quartz-type GaAsO4 by r²SCAN+rVV10 → ΔHf -1.69 eV atom⁻¹; vs measured: formation enthalpy -240.6 kcal/mol (298 K)
Ba3Sr4Ge13 (space group P21/m) by GGA-PBEsol → ΔHf -0.54 eV atom⁻¹
Zr5CTe3 (space group Pnma) by r²SCAN → ΔHf -0.88 eV atom⁻¹
NpHfC2 (space group R-3m) by r²SCAN → ΔHf -0.64 eV atom⁻¹
Y2Ir2Zn (space group Immm) by revTPSS → ΔHf -0.68 eV atom⁻¹
SeO2 (space group P212121) by r²SCAN+rVV10 → ΔHf -0.70 eV atom⁻¹; vs measured: SeO2 (P42/mbc): formation enthalpy -225.35 kJ/mol (298 K)
LuTiO3 (space group Cc) by r²SCAN → ΔHf -3.52 eV atom⁻¹
Hf2Pt2SnGe (space group Pmn21) by r²SCAN+rVV10 → ΔHf -0.82 eV atom⁻¹
claudetite (As2O3) by r²SCAN+rVV10 → ΔHf -1.29 eV atom⁻¹; vs measured: formation enthalpy -639.7 kJ/mol (monoclinic, 298 K)
Rb2MgAuAs (space group Cmcm) by r²SCAN → ΔHf -0.62 eV atom⁻¹
TiRuTe (space group F-43m) by r²SCAN → ΔHf -0.69 eV atom⁻¹
Mg6ZnAlSbTe7 (space group Pm) by r²SCAN+rVV10 → ΔHf -0.84 eV atom⁻¹
Mg3Ga9As11 (space group R3m) by r²SCAN → ΔHf -0.48 eV atom⁻¹
Pm2O3 (space group C2/m) by r²SCAN → ΔHf -3.69 eV atom⁻¹
LiSc2Te4 (space group C2/m) by r²SCAN+rVV10 → ΔHf -1.25 eV atom⁻¹
LiLaAg15Ga8Al7Se32 (space group P1) by HSEsol → ΔHf -0.71 eV atom⁻¹